{"formula": "MgVI4", "sg": "P2/m", "xc": "PET-OMat-S+D3(BJ) (machine-learned potential)", "remark": "without LO-TO splitting", "maximum zone-center phonon frequency (no LO-TO splitting) [cm-1]": 249}